Simulation summary

Compound  Space group  System  Method  Remark  Result
one additional S atom incorporated in an amorphous MoN matrix  -  one periodic cell, bottleneck saddle of the easiest infinite path, local environment N (1.91 Å), Mo (2.31, 2.33, 2.33, 2.61, 2.90 Å), ZPE-uncorrected  PBEsol on rescaled r2SCAN geometries  not checked against measurements; a most stable site has a host atom moved to another place, and a lower one may have been missed; for H in metallic glasses such barriers are mostly above the measured ones; a learned potential made the glass  activation energy of diffusion 3.56 eV
Au diffusing along the Σ11 (113)[1-10] STGB of fcc Cu  -  -  PBEsol  the same calculation in r2SCAN missed its lab check  migration barrier of the pair of substitutional Au and a vacancy on Cu sites (along [1-10]) 0.52 eV; migration barrier of the pair of substitutional Au and a vacancy on Cu sites (along [33-2]) 1.04 eV
Ag_4 on bare Si(100)-p(2×2) featuring buckled surface dimers, no passivation  -  lowest-energy structure found, unreacted with the surface  PBEsol  the same calculation in r2SCAN+rVV10 missed its lab check; may include a change of the surface itself  binding energy per atom against isolated adatoms (positive if bound) 0.19 eV; energy to detach one atom as an isolated adatom 0.62 eV
Ni2Al3  P-3m1, no. 164  Nb diffusion via vacancies, substitutional on the Ni site, paired with V_Ni  r2SCAN  not checked against measurements; may not be converged with the cell's size  solute-vacancy binding energy (positive if they attract) 1.50 eV
hexagonal gallium(III) nitride  -  B at the Ga position adjacent to Be at the Ga position (B_Ga–Be_Ga), charge 0, spin 1/2, about Cs symmetry, nucleus: Ga with 4 N at 1.94 to 2.00 Å, 2.81 Å from the atom with the most spin  HSE06  the isotropic part lacks core polarization  principal ⁶⁹Ga hyperfine value (smallest in size) -4.25 MHz; principal ⁶⁹Ga hyperfine value (middle in size) -5.32 MHz; principal ⁶⁹Ga hyperfine value (largest in size) -5.73 MHz
the reaction H2* → 2 H* on Si-terminated CoSi2(111) precovered with 9.9 Cl per nm²  -  1.12 nm² cell  harmonic transition-state theory on optB88-vdW//rev-vdW-DF2  the same calculation in rev-vdW-DF2 missed its lab check on clean surfaces' barriers; the layer has a lower arrangement that the search missed; the barrier may be too high, as the path starts above the reactants' lowest state; the surface itself rearranges; counts from the reactant's rearranged layer; the top may be too high, as its layer is in a higher form than the reactant's; may include a further rebuilding of the surface; DFT didn't follow the whole path  log10 of the reaction probability per collision from the gas (300 °C, if the layer doesn't block it) -14.8
hydroxylated (0001) surface of α-Al2O3 at a bridging OH coverage of 15.3 nm⁻²  -  band of the bend of OH bonded to two Al and Hf (mixed with the bend of OH bonded to two Al; the higher in wavenumber of 2 such; one mode per cell) at the reacting site before the step O-H* + (O)2HfCl2* → (O)3HfCl* + HCl (earlier: HfCl4 binds at O-H and loses Cl as HCl, then the grafted group loses Cl as HCl to another O-H), cell covering 1.4 square nanometres  r2SCAN+rVV10  -  share of the named motion in the band 67 %
In atom dissolved interstitially in amorphous TiB2  -  initial guess: largest voids, structure relaxed, mean across sites  r2SCAN  a learned potential made the glass  Bader charge of In (at the easiest hop's saddle) 0.33 e; Bader volume of In (at the easiest hop's saddle) 17.6 Å³; magnetic moment of In (at the easiest hop's saddle) 0 μB; distance from In to its nearest atom (at the easiest hop's saddle) 2.22 Å
cluster of 6 W atoms on the bare monoclinic WO3(001) surface  -  lowest-energy structure found, unreacted with the surface  PBEsol  the same calculation in r2SCAN+rVV10 missed its lab check; rests on an intact structure that is metastable against reacting with the surface  energy per atom relative to the bulk metal 2.11 eV; binding energy per atom against free atoms (positive if bound) 7.03 eV; energy to split into adsorbed clusters of 3 and 3 atoms -0.34 eV
Ge-Ce co-doped Pbcn Hf0.5Zr0.5O2 (3.12 cat.% Ge, 3.12 cat.% Ce)  -  zero stress, one Hf15Zr15GeCeO64 special quasirandom structure (SQS)  r2SCAN+rVV10  -  effective coordination number of Ce 5.8; mean bond length of Ce 2.220 Å; effective coordination number of O 2.9; mean bond length of O 2.083 Å
C  Fd-3m  S on C's site next to S on C's site, in its lowest form at each charge  HSE06  -  change in formation energy at a hydrostatic volume change of -1.5% (charge +1, Fermi level at the valence band top) 676 meV; change in formation energy at a hydrostatic volume change of +1.5% (charge +1, Fermi level at the valence band top) -660 meV; change in formation energy at -2% biaxial strain in the (001) plane in the most favourable orientation (charge +1, Fermi level at the valence band top) 1505 meV; change in formation energy at +2% biaxial strain in the (001) plane in the most favourable orientation (charge +1, Fermi level at the valence band top) -1642 meV; change in formation energy at -1% strain under uniaxial stress along [110] in the most favourable orientation (charge +1, Fermi level at the valence band top) 323 meV; change in formation energy at +1% strain under uniaxial stress along [110] in the most favourable orientation (charge +1, Fermi level at the valence band top) -615 meV
CC(O)CHC(O)O adsorbed on Rh(100)  -  -  RPBE//rev-vdW-DF2  the same calculation in rev-vdW-DF2 missed its lab check  formation energy (against CH4(g), H2O(g) and H2(g)) 7.27 eV
the aqueous cleavage of the Ge-H bond of GeH(SiH3)2-H (a cluster model of SiGe) by acid hydrolysis with H3O⁺  -  3 further explicit waters, etchant at 1 mol/L, direct path with no adduct  r2SCAN-D4/SMD//B3LYP-D4  this method missed its lab check; the change with temperature is unreliable; ωB97M-V's barriers for Ge and SiGe are far above those from measured etch rates  log10 of the Eyring rate per bond in s⁻¹ (80 °C, 1 mol/L of etchant) -9.0; log10 of the Eyring rate per bond in s⁻¹ (160 °C, 1 mol/L of etchant) -6.6
Rh_Co defect 2.1 Å beneath the Al/Co-terminated (110) surface of CoAl  -  -  BEEF-vdW on rescaled rev-vdW-DF2 geometries  the same calculation in rev-vdW-DF2 missed its lab check on pure metals  substitution energy (Rh taken from solid Rh, Co returned to ferromagnetic solid Co) -0.82 eV; segregation energy (from the like site 4.1 Å deep, negative if this site is favored) -0.04 eV
reaction Hf(CH3O)(MeCp)(CH3)* → Hf(CH3O)(CH3)* + (MeCp)* on Hf/N-terminated HfN(100)  -  -  RPBE//rev-vdW-DF2  -  activation barrier from the adsorbed reactant 1.60 eV
gas-phase reaction MoOCl4 + HBr → MoOBrCl3 + HCl  -  -  ωB97M-V//ωB97X-D3(BJ)  this method missed its lab check on activation energies  activation enthalpy at 298 K (from separated reactants, singlet path) 38.7 kJ/mol